Computed values

hydroxylated α-Al2O3(0001) (15.3 bridging OH/nm²), C atom (in a molecule with no bond to the surface; bonded to 2 H, C and Si) of intact adsorbed (3-aminopropyl)triethoxysilane, θ = 0.73 nm⁻²
functional: r2SCAN+rVV10
minimum bond distance r_min(C–H): 1.09 angstrom
longest C–H bond length: 1.10 angstrom
d_C-C: 1.54 angstrom
r(C-Si): 1.85 angstrom
height above the topmost non-hydrogen atom of the adsorbate-free surface: 3.1 angstrom

Ru(0001), with a quarter layer of O in hcp hollows (2×2), C atom (bonded to 3 H and Pt; C-Pt 2.14 Å) of intact adsorbed Pt(MeCp)Me3, coverage 0.99 per nm²
functional: r2SCAN+rVV10
remark: partly dissociated, with a bond stretched by over 18%
minimum bond distance r_min(C–H): 1.09 angstrom
longest C–H bond length: 1.14 angstrom
height above the topmost non-hydrogen atom of the adsorbate-free surface: 1.4 angstrom

aminated (001)-oriented monoclinic HfO2 with surface densities of 3.8 nm⁻² for bridging NH2 and 3.8 nm⁻² for bridging OH, C atom (in C8H25HfN4; bonded to 3 H and N; one of 8 alike) of reacted Hf(NMe2)4 (turned into C8H25HfN4 (with H from the slab, on N and O)), θ = 0.95 nm⁻²
functional: r2SCAN+rVV10
remark: the surface is metastable, as it has a lower form; other products may be lower
minimum bond distance r_min(C–H): 1.09 angstrom
longest C–H bond length: 1.10 angstrom
r(C-N): 1.46 angstrom
height above the topmost non-hydrogen atom of the adsorbate-free surface: 2.0 angstrom